Calculated properties

We ran HSEsol on scandium substituting for hafnium adjacent to lithium in an interstitial position in monoclinic HfO2 (in its lowest form at each charge) (remark: not checked against measurements) and found that its relaxation volume of the defect with charge 0 is 2.6 Å3, its strain derivative of the formation energy in charge state 0 under tensile biaxial strain in the (001) plane is -26 meV/% and its strain coefficient of the formation energy for uniaxial stress along [100], tension positive, charge state q = 0 is -40 meV/%.
We ran DFT-HSE06 on Cu on Zn's site next to In on Zn's site in wurtzite ZnO (P63mc) (in its lowest form at each charge) (remark: not checked against measurements) and found that its relaxation volume of the defect with charge 0 is 8.4 Å3, its strain derivative of the formation energy in charge state 0 under tensile biaxial strain in the (001) plane is -121 meV/%, its dE_f/dε for uniaxial stress ∥ [100] (ε > 0 in tension, q = 0, min. over orientations) is -45 meV/% and its dE_f/dε for uniaxial stress ∥ [100] (ε > 0 in tension, q = 0, max. over orientations) is -29 meV/%.
We ran DD-r2SCAN on the gallium–vacancy pair in diamond cubic Si (in its lowest form at each charge) and found that its relaxation volume ΔV_rel of the +1 charge state, Fermi energy at the valence band edge is -3.5 Å3, its relaxation volume of the defect with charge +1, electron chemical potential at the CBM is -6.3 Å3, its ∂E^f/∂ε_biax, (001) plane, tensile ε > 0, q = +1, E_F = VBM is 28 meV/%, its strain derivative of the defect formation energy for uniaxial stress along [110] (tensile strain positive), charge state +1, E_F at the VBM, minimum over defect orientations is 8 meV/% and its max ∂E_form/∂ε for [110] uniaxial stress, tension positive, maximum taken over orientations, charge state q = +1, ε_F = VBM is 18 meV/%.
We ran DFT-r2SCAN on Mo on Sn's site in rutile SnO2 (P42/mnm) (in its lowest form at each charge) (remark: not checked against measurements) and found that its relaxation volume of the defect with charge 0 is -1.5 Å3.
We ran DFT-r2SCAN on S on Ta's site in Ta (Im-3m) (remark: the same calculation in PBEsol missed its lab check) and found that its relaxation volume is -1.2 Å3, its biaxial strain coefficient of the defect formation energy ((110) plane, tensile positive), lowest value over all orientations is 3 meV/%, its (dE_f/dε_∥)_max over orientations, (110) biaxial strain, tension positive is 21 meV/%, its dE_f/dε for uniaxial stress ∥ [100] (ε > 0 in tension, min. over orientations) is -12 meV/% and its dE_f/dε for uniaxial stress ∥ [100] (ε > 0 in tension, max. over orientations) is 12 meV/%.
We ran DD-r2SCAN on Ge on Zn's site in ZnTe (F-43m) (in its lowest form at each charge) (remark: not checked against measurements) and found that its relaxation volume ΔV_rel of the +1 charge state, Fermi energy at the valence band edge is 14.4 Å3, its relaxation volume of the defect with charge +1, electron chemical potential at the CBM is 31.3 Å3, its ∂E^f/∂ε_biax, (001) plane, tensile ε > 0, q = +1, E_F = VBM is -42 meV/% and its slope of defect formation energy vs. tensile strain, uniaxial stress along [110], charge +1, Fermi level at the valence band edge is -21 meV/%.
We ran DFT-r2SCAN on B on C's site next to S on C's site in C (Fd-3m) (in its lowest form at each charge) and found that its relaxation volume ΔV_rel of the +1 charge state, Fermi energy at the valence band edge is 9.0 Å3, its relaxation volume of the defect with charge +1, electron chemical potential at the CBM is 9.8 Å3, its ∂E^f/∂ε_biax, (001) plane, tensile ε > 0, q = +1, E_F = VBM is -451 meV/%, its strain derivative of the defect formation energy for uniaxial stress along [110] (tensile strain positive), charge state +1, E_F at the VBM, minimum over defect orientations is -228 meV/% and its max ∂E_form/∂ε for [110] uniaxial stress, tension positive, maximum taken over orientations, charge state q = +1, ε_F = VBM is -217 meV/%.
We ran DFT-r2SCAN on Al on Zr's site next to La on Zr's site in monoclinic ZrO2 (P21/c) (in its lowest form at each charge) (remark: not checked against measurements) and found that its relaxation volume ΔV_rel of the -2 charge state, Fermi energy at the valence band edge is 10.7 Å3, its relaxation volume of the defect with charge -2, electron chemical potential at the CBM is 10.5 Å3, its ∂E^f/∂ε_biax, (001) plane, tensile ε > 0, q = -2, E_F = VBM is -98 meV/% and its slope of defect formation energy vs. tensile strain, uniaxial stress along [100], charge -2, Fermi level at the valence band edge is -132 meV/%.
When scandium substituting for aluminum adjacent to silicon substituting for aluminum in wurtzite AlN (P63mc, hexagonal) (in its lowest form at each charge) is calculated with DD-r2SCAN (remark: not checked against measurements), the relaxation volume ΔV_rel of the -1 charge state, Fermi energy at the valence band edge is 8.8 Å3, the relaxation volume of the defect with charge -1, electron chemical potential at the CBM is 1.8 Å3, the ∂E^f/∂ε_biax, (001) plane, tensile ε > 0, q = -1, E_F = VBM is -276 meV/%, the strain derivative of the defect formation energy for uniaxial stress along [100] (tensile strain positive), charge state -1, E_F at the VBM, minimum over defect orientations is -121 meV/% and the max ∂E_form/∂ε for [100] uniaxial stress, tension positive, maximum taken over orientations, charge state q = -1, ε_F = VBM is -78 meV/%.
When boron substituting for gallium adjacent to magnesium substituting for gallium in wurtzite GaN (in its lowest form at each charge) is calculated with DD-r2SCAN (remark: not checked against measurements), the relaxation volume ΔV_rel of the -1 charge state, Fermi energy at the valence band edge is -9.9 Å3, the relaxation volume of the defect with charge -1, electron chemical potential at the CBM is -15.9 Å3, the ∂E^f/∂ε_biax, (001) plane, tensile ε > 0, q = -1, E_F = VBM is 207 meV/%, the strain derivative of the defect formation energy for uniaxial stress along [100] (tensile strain positive), charge state -1, E_F at the VBM, minimum over defect orientations is 54 meV/% and the max ∂E_form/∂ε for [100] uniaxial stress, tension positive, maximum taken over orientations, charge state q = -1, ε_F = VBM is 81 meV/%.
When interstitial helium diffusion in IrO2 (P42/mnm, tetragonal) (at the highest saddle for diffusion in three dimensions, He next to 4 O and 3 Ir) is calculated with DFT-r2SCAN (remark: rough, from a coarse k-mesh), the relaxation volume is 4.5 Å3.
We ran DFT-r2SCAN on carbon substituting for silicon adjacent to carbon substituting for silicon in alpha-quartz O2Si (in its lowest form at each charge) (remark: not checked against measurements) and found that its relaxation volume ΔV_rel of the +1 charge state, Fermi energy at the valence band edge is -20.6 Å3 and its relaxation volume of the defect with charge +1, electron chemical potential at the CBM is -5.6 Å3.
When a carbon–silicon divacancy in 4H-CSi (P63mc, hexagonal) (in its lowest form at each charge) is calculated with DFT-r2SCAN (remark: not checked against measurements), the relaxation volume ΔV_rel of the -1 charge state, Fermi energy at the valence band edge is -0.3 Å3, the relaxation volume of the defect with charge -1, electron chemical potential at the CBM is -0.7 Å3, the ∂E^f/∂ε_biax, (001) plane, tensile ε > 0, q = -1, E_F = VBM is 83 meV/%, the strain derivative of the defect formation energy for uniaxial stress along [100] (tensile strain positive), charge state -1, E_F at the VBM, minimum over defect orientations is -15 meV/% and the max ∂E_form/∂ε for [100] uniaxial stress, tension positive, maximum taken over orientations, charge state q = -1, ε_F = VBM is 58 meV/%.
We ran r2SCAN (VASP) on Bi substituting for Ag at the (111) coherent twin boundary in Ag (Fm-3m, cubic) and found that its relaxation volume far from the fault is 7.6 Å3.
We ran DFT-HSE06 on germanium substituting for aluminum adjacent to zirconium substituting for aluminum in alpha-Al2O3 (in its lowest form at each charge) (remark: not checked against measurements) and found that its relaxation volume ΔV_rel of the -2 charge state, Fermi energy at the valence band edge is 28.8 Å3, its relaxation volume of the defect with charge -2, electron chemical potential at the CBM is 12.3 Å3, its ∂E^f/∂ε_biax, (001) plane, tensile ε > 0, q = -2, E_F = VBM is -1163 meV/% and its slope of defect formation energy vs. tensile strain, uniaxial stress along [100], charge -2, Fermi level at the valence band edge is -408 meV/%.
We ran DFT-r2SCAN on nitrogen substituting for oxygen adjacent to zirconium substituting for gallium in β-Ga2O3 (C2/m, monoclinic) (in its lowest form at each charge) (remark: not checked against measurements) and found that its relaxation volume of the defect with charge 0 is 11.0 Å3, its strain derivative of the formation energy in charge state 0 under tensile biaxial strain in the (001) plane is -187 meV/% and its strain coefficient of the formation energy for uniaxial stress along [100], tension positive, charge state q = 0 is -44 meV/%.
When Y on Hf's site next to interstitial H in HfSiO4 (I41/amd) (in its lowest form at each charge) is calculated with DD-r2SCAN (remark: the pair may not be bound; not checked against measurements), the relaxation volume ΔV_rel of the -2 charge state, Fermi energy at the valence band edge is 12.0 Å3, the relaxation volume of the defect with charge -2, electron chemical potential at the CBM is 4.2 Å3, the ∂E^f/∂ε_biax, (001) plane, tensile ε > 0, q = -2, E_F = VBM is -174 meV/%, the strain derivative of the defect formation energy for uniaxial stress along [100] (tensile strain positive), charge state -2, E_F at the VBM, minimum over defect orientations is -112 meV/% and the max ∂E_form/∂ε for [100] uniaxial stress, tension positive, maximum taken over orientations, charge state q = -2, ε_F = VBM is -53 meV/%.
When one S atom captured by the Si monovacancy in Ni3Si (Pm-3m, cubic) (S next to 12 Ni) is calculated with DFT-r2SCAN (remark: rough, from a coarse k-mesh), the relaxation volume is 1.6 Å3.
When interstitial Co in Si2N2O (Cmc21) (in the lowest form on its migration path) is calculated with DFT-PBEsol (remark: a rival form or path lies close; not checked against measurements), the relaxation volume of the defect with charge 0 is -4.2 Å3.
When vanadium substituting for boron in zinc blende AsB (in its lowest form at each charge) is calculated with DFT-HSE06 (remark: not checked against measurements), the relaxation volume ΔV_rel of the -1 charge state, Fermi energy at the valence band edge is 12.0 Å3, the relaxation volume of the defect with charge -1, electron chemical potential at the CBM is 13.1 Å3, the ∂E^f/∂ε_biax, (001) plane, tensile ε > 0, q = -1, E_F = VBM is -166 meV/%, the strain derivative of the defect formation energy for uniaxial stress along [110] (tensile strain positive), charge state -1, E_F at the VBM, minimum over defect orientations is -83 meV/% and the max ∂E_form/∂ε for [110] uniaxial stress, tension positive, maximum taken over orientations, charge state q = -1, ε_F = VBM is -80 meV/%.
When Sn on Zn's site in zinc-blende ZnS (F-43m) (in its lowest form at each charge) is calculated with DFT-r2SCAN (remark: not checked against measurements), the relaxation volume of the defect with charge 0 is 22.2 Å3, the strain derivative of the formation energy in charge state 0 under tensile biaxial strain in the (001) plane is -88 meV/% and the strain coefficient of the formation energy for uniaxial stress along [110], tension positive, charge state q = 0 is -45 meV/%.
We ran DFT-HSE06 on nickel in an interstitial position in cubic AsGa (in the lowest form on its migration path) (remark: the same calculation in r2SCAN missed its lab check) and found that its relaxation volume of the defect with charge 0 is 6.8 Å3.
When a substitutional nickel atom in diamond-cubic Ge (in its lowest form at each charge) is calculated with DFT-r2SCAN (remark: the spin is unsure), the relaxation volume of the defect with charge 0 is -7.5 Å3, the min. slope of formation energy vs. (001) biaxial tensile strain across orientational variants of the defect, charge 0 is 29 meV/%, the maximum dE_f/dε over defect orientations for biaxial tensile strain in the (001) plane, charge state 0 is 74 meV/%, the dE_f/dε for uniaxial stress ∥ [110] (ε > 0 in tension, q = 0, min. over orientations) is 14 meV/% and the dE_f/dε for uniaxial stress ∥ [110] (ε > 0 in tension, q = 0, max. over orientations) is 36 meV/%.
We ran DFT-r2SCAN on titanium substituting for germanium in α-quartz GeO2 (in its lowest form at each charge) (remark: not checked against measurements) and found that its relaxation volume of the defect with charge 0 is 9.9 Å3, its strain derivative of the formation energy in charge state 0 under tensile biaxial strain in the (001) plane is -39 meV/%, its dE_f/dε for uniaxial stress ∥ [100] (ε > 0 in tension, q = 0, min. over orientations) is -21 meV/% and its dE_f/dε for uniaxial stress ∥ [100] (ε > 0 in tension, q = 0, max. over orientations) is 2 meV/%.